{"formula": "CO2", "sg": "Fm-3m", "xc": "DFT-PBE", "remark": "doubtful: it includes the strain energy of another functional's geometry", "energy relative to the P6222 structure [meV/atom]": 2902}
{"formula": "tetragonal WSi2", "xc": "DFT-r2SCAN", "energy relative to the P6222 structure [meV/atom]": -72.14}
{"formula": "rutile TiO2", "sg": "P42/mnm", "xc": "DFT-PBE", "energy relative to the P6222 structure [meV/atom]": -5.12}
{"formula": "α-quartz SiO2", "sg": "P3221", "xc": "DFT-PBE", "energy relative to the P6222 structure [meV/atom]": -5.23}
{"formula": "C40 TaSi2", "sg": "P6422", "xc": "DFT-r2SCAN", "remark": "doubtful: it includes the strain energy of another functional's geometry", "energy relative to the P6222 structure [meV/atom]": -0.03}
{"formula": "rutile SnO2", "xc": "DFT-PBE", "remark": "doubtful: it includes the strain energy of another functional's geometry", "energy relative to the P6222 structure [meV/atom]": -376.4}